| Compound | Symmetry | Case | Functional | Remark | E_vac − E_VBM [eV] |
|---|---|---|---|---|---|
| tetragonal barium peroxide | - | (100)-oriented surface, 3.8 Å thick film | PBEsol | - | 4.11 |
| AgSbS | #62 | (100)-oriented surface, 6.2 Å thick film | HSE12s+SOC | - | 5.13 |
| ScInZnSe3 | #63 | (110)-oriented surface, 11.2 Å thick film | r²SCAN | - | 5.42 |
| HRhS2 | - | sheet | HSE06 | - | 6.24 |
| AuGaTe2 | #72 | isolated sheet, N = 2 layers | HSE06+D3(BJ) | - | 5.61 |
| CsRbSb2S4 | #5 | (100)-oriented surface, 11.8 Å thick film | HSE06 | - | 5.06 |
| Ge2SeTe | R3m | (11-20) surface, 4.1 Å film | HSE06 | - | 5.28 |
| BeAg2SnTe4 | #121 | (100)-oriented surface, 6.1 Å thick film | r²SCAN | - | 5.30 |
| Pb4SnS2Se3 | #166 | (11-20)-oriented surface, 6.4 Å thick film | PBEsol | - | 4.14 |
| GaAl3P2Sb2 | #8 | (010)-oriented surface, 8.2 Å thick film | HISS | - | 5.87 |
| SrO | P63/mmc | (10-11) surface, 6.0 Å film | rMS-RPBEl | - | 4.22 |
| silver metaborate | #15 | (001)-oriented surface, 11.4 Å thick film | r²SCAN | - | 6.59 |
| PbSnSSe | #6 | isolated sheet, thickness 1 layer | LDA | doubtful | 5.16 |
| Sn2Ge2S3Se5 | #6 | isolated sheet, N = 3 layers | PBEsol+D3(BJ) | doubtful | 6.07 |
| InSnTe | - | sheet | PBEsol | - | 4.71 |
| Cs2SnHgBr6 | #148 | (11-20)-oriented surface, 12.0 Å thick film | HISS | - | 6.29 |
| Sn5STe4 | #166 | (11-20)-oriented surface, 8.8 Å thick film | LDA | - | 4.79 |
| Tl2HgBr4 | #12 | (100)-oriented surface, 11.8 Å thick film | AM05 | - | 5.83 |
| YbBr2 | Pnnm | (010) surface, 10.2 Å film | PBEsol | 4f levels left out | 7.36 |
| InGa4Sb5 | #82 | (100)-oriented surface, 9.8 Å thick film | PBEsol | - | 4.86 |
| TlSe-type thallium monosulfide | - | (100)-oriented surface, 7.7 Å thick film | HSE06 | - | 6.30 |
| ScGa2N3 | #36 | (010)-oriented surface, 8.6 Å thick film | r²SCAN | - | 5.50 |
| RbLiCl2 | #129 | (100)-oriented surface, 11.8 Å thick film | r2SCAN+rVV10 | - | 6.72 |
| CdSnGe2O6 | #15 | (010)-oriented surface, 10.0 Å thick film | HSE06 | - | 5.92 |
| Li2TlCl3 | #71 | (010)-oriented surface, 7.7 Å thick film | PBEsol | - | 6.15 |
| ZrWMoS6 | #8 | isolated sheet, thickness 1 layer | rVV10 | - | 6.24 |
| MgHg3Te4 | #160 | (11-20)-oriented surface, 11.5 Å thick film | PBEsol | - | 5.05 |
| Cu2CdSiS4 | #121 | (100)-oriented surface, 8.1 Å thick film | r²SCAN | - | 5.75 |
| rhodium(III) bromide | - | Te_{Br} defect in a sheet, sublattice concentration 1/24 | r2SCAN+D3(BJ)-ATM | doubtful | 6.35 |
| RbCaSb | P4/nmm | (100) surface, 16.0 Å film | vdW-DF3-opt2 | - | 3.63 |
| K2CdGeSe4 | #121 | (001)-oriented surface, 6.8 Å thick film | r²SCAN | - | 5.89 |
| CuAsO2 | P-1 | sheet, 2 layers | rVV10 | - | 4.69 |